Li2TaNbO6 (R3) by PBE (remark: doubtful) → mean electron effective mass 3.01 electron masses
orthorhombic Al2AsP (Pmn21, no. 31) by PBE (remark: doubtful) → mean electron effective mass 0.33 electron masses
InGaS2 (R3m) by LDA → mean electron effective mass 0.14 electron masses
Sb2O2BrI (P4mm), sheet, 1 layer by PBE+D3(BJ) → mean electron effective mass 0.22 electron masses
Na4SiGeS6 (Cm) by PBEsol → mean electron effective mass 1.38 electron masses
ZrSn2Se3S3, sheet by PBE → mean electron effective mass 0.54 electron masses
monoclinic tin tungsten oxide SnWO5 (Pm, no. 6) by rSCAN (remark: doubtful) → mean electron effective mass 1.74 electron masses
hexagonal tungsten sulfide WS2 (P63/mmc, no. 194), free-standing 2D crystal, 2 layers by LDA → mean electron effective mass 0.59 electron masses
monoclinic Sb3ScSe2Te4 (Pm, no. 6), free-standing 2D crystal, 1 layer by PBE+D3(BJ) → mean electron effective mass 0.15 electron masses
monoclinic Ge2SSe (P21/m, no. 11) by LDA → mean electron effective mass 0.24 electron masses
rhombohedral potassium sodium niobium oxide KNaNb2O6 (R3, no. 146) by PBE (remark: doubtful) → mean electron effective mass 3.36 electron masses
Mo4SSe4Te3, free-standing 2D crystal by LDA → mean electron effective mass 0.68 electron masses
monoclinic S3SeSn2 (Cm, no. 8), free-standing 2D crystal, 3 layers by rev-vdW-DF2 (remark: doubtful) → mean electron effective mass 0.40 electron masses
InAlGa2O6 (R3) by PBE+D3 → mean electron effective mass 0.26 electron masses
orthorhombic calcium magnesium cadmium oxide Ca3MgCdO5 (Imm2, no. 44) by PBEsol → mean electron effective mass 0.37 electron masses
trigonal magnesium cadmium chloride MgCd2Cl6 (P-31m, no. 162), free-standing 2D crystal, 3 layers by WC+SOC → mean electron effective mass 0.40 electron masses
trigonal S3Se4Sn4Te (P3m1, no. 156), free-standing 2D crystal, 2 layers by r2SCAN → mean electron effective mass 0.32 electron masses
CsK3Ag2Bi2 (Pm) by PBE → mean electron effective mass 0.17 electron masses
monoclinic cadmium tin oxide CdSnO3 (C2/m, no. 12) by revPBE → mean electron effective mass 0.19 electron masses
monoclinic Bi2S3Sb2Te3 (C2/m, no. 12), free-standing 2D crystal, 2 layers by revTPSS → mean electron effective mass 0.12 electron masses
Al5PAs3Sb (Cm) by LDA (remark: doubtful) → mean electron effective mass 0.34 electron masses
orthorhombic iron tantalum oxide FeTaO4 (Cmcm, no. 63) by r2SCAN → mean electron effective mass 1.59 electron masses
Mg4AsBr3Cl2 (P-62m) by r2SCAN → mean electron effective mass 0.29 electron masses
monoclinic Cd3SSe2TeZn (Cm, no. 8) by r2SCAN → mean electron effective mass 0.11 electron masses